Zr2OsCu [P4/mmm] by DFT-PBE => cell length a 3.259 angstrom, lattice constant c 6.631 angstrom
η-AuSn4 [Ccce], (001) facet, t_film = 13.1 Å by DFT-PBE (remark: doubtful) => density of states within about 0.2 eV of the Fermi energy 0.522 states/eV per atom
SbOBr (antimonyl bromide) [P4/nmm] by PBE+D3(BJ) => cell length a 3.809 angstrom, lattice constant c 8.210 angstrom, crystallographic density D_x 6.068 g/cm^3, average nearest-neighbor distance 2.545 angstrom, mean interlayer spacing ⟨d⟩ 8.210 angstrom
CaMnSi [P4/nmm], Si_Mn[0] center, 24 atoms per supercell, pure elements as reference by DFT-PBEsol (remark: doubtful: it includes the strain energy of another functional's geometry) => defect formation energy 0.13 eV
ordered Ge0.6Si0.4 [P1], Sb_Ge center (site 2 of 6), 1/18 substitution by DFT-PBEsol (remark: doubtful) => ΔE_sub 0.87 eV
Ta2NbN3 [Ima2] by DFT (LDA) => V/N 11.0 Å³/atom
BaS2 (barium disulfide) [C2/c], (010) facet, t_film = 7.2 Å by PBE+D4 => CBM depth below vacuum 2.42 eV
PdNiGe [Pmn21] by DFT-PBEsol => density of states within about 0.4 eV of the Fermi energy 0.394 states/eV per atom